| Formula | Space group | Method | Orientationally averaged effective hole mass (harmonic average) [m_0] |
|---|---|---|---|
| AlSiS3 | P-31m | r²SCAN+D4 | 1.355 |